Compound; Case; Theory; C-In distance at the transition state (a bond that the reaction forms) [Å]; B-F distance at the transition state (a bond that the reaction forms) [Å]; B-C distance at the transition state (a bond that the reaction breaks) [Å]; F-In distance at the transition state (a bond that the reaction breaks, shorter of two) [Å]; F-In distance at the transition state (a bond that the reaction breaks, longer of two) [Å]; Lower bound on the transition state's imaginary frequency [cm-1]
InF3 surface with (01-12) orientation; ligand transfer F* + B(CH3)3 → CH3* + BF(CH3)2, which hands CH3 to a top In atom (originally bonded to 6 F), A = 1.17 nm² per surface cell; r²SCAN+rVV10; 2.24; 1.50; 1.97; 2.15; 4.02; 304